First-principles data

According to HSE06, Ca₂Al₂SiO₆(OH)₂ (space group I4̄2m) has a computed bandgap energy of 6.45 eV.

According to HSE06, BaSr₂Tc₂O₇ (space group I4/mmm) has a computed bandgap energy of 2.99 eV.

According to r²SCAN, Mn₉Ir₄Pd₇ (space group P4mm) has a ΔH_f of -0.47 eV/atom.

Measurements on CuO (C2/c) find a cohesive energy of 744.8 kJ/mol (standard enthalpy of atomisation at 298 K). Measurements on CuO (tenorite, C2/c) find a density of 6.4 g/cm³. At the r²SCAN level, CuO (space group P42/m) shows a ρ of 6.62 g/cm3 and an E_coh of 4.09 eV/atom.

According to r²SCAN+rVV10, AlGeBi (space group P2/m) has a ΔH_f of 0.06 eV/atom.

According to r²SCAN+U+rVV10, Ag₂VO(SO₄)₂ (space group Cc) (remark: the magnetic order is undecided) has a maximum local magnetic moment of 0.72 μB, a μ_0M_s of 0.07 T and an energy by which FM order is favored over the best competing order of 0.0 meV per magnetic atom.

According to r²SCAN, La₃Hf₄N₃ (space group P3̄) has a ΔH_f of -1.10 eV/atom.

At the r²SCAN+U level, Zn₂FeScO₅ (space group Pca2₁) shows a computed bandgap energy of 2.77 eV.

At the r²SCAN+rVV10 level, Bi₂SiS₅ (space group P1̄) shows a ΔH_f of -0.56 eV/atom.

At the r²SCAN level, Sc₄InN₅ (space group I4/mmm) shows a magnetic moment of 0.00 μB/atom.

At the PET-MAD, harmonic, on a structure that the potential relaxed and DFT didn't level, Au4Bi2S (space group Pm) shows a frequency of the softest zone-centre optic mode with a machine-learning interatomic potential (negative when imaginary) of -5 1/cm, a maximum phonon frequency at Γ from a machine-learned interatomic potential (no NAC) of 270 1/cm, a lowest vibrational wavenumber among modes that double the unit cell (machine-learned force field, negative when imaginary) of -5 1/cm and a maximum phonon frequency (machine-learning potential) of 270 1/cm.

According to r²SCAN, Ca₃Hf₂Ge (space group Pc) has a maximum local magnetic moment of 0.11 μB, a μ_0M_s of 0.00 T, a magnitude of the spin polarisation P at the Fermi energy of 1 % and an energy by which FM order is favored over the best competing order of 135 meV per magnetic atom.